DFT results

According to TM, HfV$_{3}$CN$_{3}$ (Amm2, orthorhombic) (lattice fixed to that of HfNb$_{3}$CN$_{3}$) has a N(E) within ~0.2 eV of E$_{F}$ of 0.408 states/eV per atom.

At the r2SCAN level, VCo$_{2}$Zn (P4/mmm, tetragonal) shows a N(E) within ~0.2 eV of E$_{F}$ of 1.058 states/eV per atom and a Fermi velocity averaged over the Fermi surface of 1.816 10⁵ m/s.